Computed values

At the ωB97M-V//ωB97X-D3(BJ) level, the gas-phase dissociation SbMe2(tBu) → SbMe(tBu) + CH3 (remark: not checked against measurements) shows a D_0 of 2.53 eV. At the r2SCAN-D4//ωB97X-D3(BJ) level, the gas-phase dissociation Ga(NH2)(NHtBu)2 → Ga(NH2)(NHtBu) + NHtBu (remark: not checked against measurements) shows a D_0 of 3.28 eV.